At the r2SCAN level, CsRuH₂F₈ [C2/m, #12] shows an energy above the convex hull of 27 meV/atom, an atomization energy per atom of 3.68 eV atom⁻¹ and a density of 3.25 g cm⁻³. According to r2SCAN, Th₃SnN₃ (thorium tin nitride) [C2/m, #12] has a mean Th Bader volume of 21.7 Å³, a mean Sn Bader volume of 39.9 Å³ and a mean N Bader volume of 16.3 Å³.